First-principles data

We ran RPBE ΔSCF on r2SCAN+rVV10 geometries on a surface Ir atom (bonded to 9 Ir, and to Cl of the adsorbate; 1.2 Å below the adsorbate-free surface's top heavy atom; one of 3 alike) beside reacted SOCl2 (split into ClOS (on Ir and O) and Cl (on Ir)) on Ir(111), with a quarter layer of O in fcc hollows (2×2) (coverage 0.98 per nm²) (remark: other products may be lower) and found that its core-level Ir 4f7/2 binding energy (from the Fermi level, calibrated to one measured line) is 60.58 eV and its core-level Ir 4f7/2 binding-energy shift (relative to the substrate's own line) is -0.23 eV.